Within DFT-PBEsol, CuPdSn (space group I4/mmm) is found to have a formation energy of -0.30 eV/atom.

Within DFT-PBEsol, CdBa2 (space group I4/mmm) is found to have a density of states within about 0.4 eV of the Fermi level of 1.013 states/eV per atom.

Within DFT-r2SCAN, Cu2AgBr4 (space group P-42m) is found to have a density of states within about 0.4 eV of the Fermi level of 0.934 states/eV per atom.

Within DFT (LDA), VTaTiZrN2 (space group Pmm2) (1/1 SL) is found to have a calculated band gap of 0.00 eV.

Sr2MgZnP2F2 (space group P-4m2) (1 + 1 superlattice) was studied in WC, where its shear modulus (Hill average) equals 36.51 GPa, its Young's modulus (Hill average) equals 91.11 GPa, its highest zone-centre vibration of the computed cell equals 376.0 cm⁻¹, its median energy of the optical transitions equals 4.460 eV, its Poisson's ratio (Hill average) equals 0.248 and its longitudinal speed of sound in a polycrystal equals 5.158 km/s.

Within DFT-PBEsol, chalcopyrite MgSiSb2 is found to have a calculated band gap of 0.87 eV.

Within DFT-HSE06, CsSbTe2 (space group R3m) is found to have a volume of 39.4 Å³/atom.

RuPSe (space group P21/c) was studied in DFT-HSE06, where its formation energy equals -0.65 eV/atom.